{"compound": "lonsdaleite silicon", "system": "+1.5% [1-100]/[0001] shear strain", "method": "HSE06 hybrid DFT", "lowest optical phonon at the zone centre (negative if imaginary) [cm⁻¹]": 108.0}
{"compound": "ilmenite zinc metastannate", "method": "r²SCAN+rVV10", "volume [Å³ per atom]": 11}